Simulation summary

Within HSE06, Mn at the Ga position complexed with F at the N position in wurtzite GaN [P63mc] (charge +2, spin 2, about Cs symmetry, nucleus: F with 3 Ga at 2.17 to 2.22 Å and 1 Mn at 2.29 Å, part of the defect, 2.29 Å from the atom with the most spin) is found to have a Voronoi spin population of the atom of 0.054 electrons, a s-projected spin magnetization within the atom's PAW sphere of 0.003 electrons and an atomic p spin population ρp (PAW sphere) of 0.024 electrons.

Within HSE06-D3(BJ)//r2SCAN+rVV10, the etch reaction GeO2(s) + 4 HCOOH(g) → Ge(HCOO)4(g) + 2 H2O(g) of periodic bulk crystal of GeO2 [P42/mnm] (remark: only r2SCAN+rVV10 has a lab check's verdict) is found to have a total reaction energy per atom removed of 1.19 eV.

A surface Co atom (bonded to 9 Co, and to 2 C of the adsorbate; 0.1 Å above the adsorbate-free surface's top heavy atom; one of 2 alike) beside intact adsorbed Pt(MeCp)Me3 on bare Co(0001) (coverage 1.19 per nm²) was studied in r2SCAN ΔSCF on r2SCAN+rVV10 geometries (remark: its lab check passed, but had no case like this; its calibration, in a metal, may not carry over; at best metastable, as a reacted form is lower; about the mean of a spin-split line), where its Co 2p3/2 core-level binding energy relative to EF (calibrated against one experimental peak) equals 778.26 eV.

Within r2SCAN, the 3C polytype of SiC (F-43m) with beryllium substituting for 6.25% of the silicon at a dopant density of 3.0×10²¹ cm⁻³ (regular array of uncharged dopant atoms, r2SCAN-optimized cell of the undoped host, site point group -43m, spin-orbit effects omitted) (remark: the same calculation in HSE06 missed its lab check; another form is close in energy, and other methods may prefer it) is found to have a rigid-band optical mass of the undoped host at the same hole density of 0.764 m_e and an unscreened plasma frequency ħω_p (rigid-band model of the undoped host, same hole density) of 3.30 eV.

A Ga atom (neighbours O at 1.81, 1.84, 1.85 and 1.91 Å; nearest metal In at 3.10 Å; 2.43 Å from the defect) at interstitial H (charge +1; as a hydroxyl; nearest metals Ga at 2.4 Å, Zn at 2.5 Å, In at 2.9 Å, Zn at 3.0 Å and Ga at 3.3 Å) in amorphous InGaZnO4 quenched at 3 K/ps was studied in LAK on r2SCAN geometries (remark: such values missed their lab check; a learned potential made the glass; the sign means little, as η is near 1), where its ⁷¹Ga C_Q equals -16.2 MHz and its quadrupolar asymmetry parameter ηQ equals 0.93.

the reaction H2O2* → 2 OH* on Ir(111) precovered with 1.9 hfac per nm² (1.61 nm² cell, hfac: hexafluoroacetylacetonate) was studied in RPBE//rev-vdW-DF2 (remark: the saddle has no imaginary mode on a rigid slab; any barrier to entering the layer is left out; the saddle is mainly another motion than the bond's breaking), where its ETS − E(gas-phase reactant) equals 0.33 eV.

Interstitial P in Ti [P63/mmc] (most stable site, P next to 6 Ti, P taken from P2 gas) was studied in r2SCAN (remark: not checked against measurements), where its solution energy without ZPE correction equals -2.12 eV and its solution energy E_sol including zero-point energy equals -2.07 eV.

The band of the bend of OH bonded to Si (mixed with the Si-O stretch of OH bonded to Si; the 2nd highest in wavenumber of 3 such; one mode per cell) at the reacting site before the step O-H* + O-Hf(OH)3* → (O)2Hf(OH)2* + H2O (earlier: HfCl4 binds at O-H and loses Cl as HCl, then H2O replaces the grafted group's Cl with OH, releasing HCl (three times)) on amorphous SiO2 surface carrying 4.1 × 10¹⁴ OH/cm² (computational cell 1.5 nm² in area) was studied in rev-vdW-DF2 (remark: such values missed their lab check in r2SCAN+rVV10; one small patch, and a learned potential made the glass), where its ν̃_harm equals 1022 1/cm.

Within r2SCAN, an O atom (bonded to 3 In and 1 Zn; 2.69 Å from the defect) at interstitial H (charge -1; as H on metal; nearest metals Zn at 1.6 Å, Zn at 2.4 Å, In at 2.7 Å, In at 3.3 Å and In at 3.4 Å) in indium zinc oxide (amorphous, 2 In per 1 Zn) (remark: such values missed their lab check; a learned potential made the glass; usually not the lowest form at this charge) is found to have a nuclear quadrupole coupling constant C_Q of ¹⁷O of -1.70 MHz and a quadrupolar asymmetry parameter ηQ of 0.07.

a slab model of the orthorhombic Pca21 HfO2 (100) surface (free-standing, 4 cation layers) (polar c axis, coverage of 2 H2O per 25 Å² on each face) was studied in r2SCAN+rVV10 (remark: not checked against measurements), where its surface stress along the 5.01 Å cell edge (tensile positive) equals 0.51 N/m, its surface stress in the in-plane direction orthogonal to the 5.01 Å edge of the surface cell (positive values tensile) equals -1.29 N/m and its unsigned shear surface stress along the cell's 5.01 Å side equals 1.34 N/m.

layered hexagonal GaN alloyed with Zn and Hf (16.7% and 16.7% of the cation sublattice, respectively), flat layers imposed (epitaxially strained to the (0001) plane of the wurtzite phase at +2% biaxial strain, single Ga32Zn8Hf8N48 SQS) was studied in r2SCAN+rVV10 (remark: not checked against measurements), where its energy difference from the wurtzite film, E − E_film(wurtzite) equals 284.4 meV per formula unit.

Nb on Mo's site beside P on S's site in free-standing monolayer 2H-MoS2 was studied in HSE06 (remark: depends on the cell's size; such values missed their lab check), where its (+1/0) level relative to the valence band maximum equals -0.16 eV, its (+1/0) level's depth below the conduction band minimum equals 2.38 eV and its ε(+1/0) vs. vacuum equals -6.53 eV.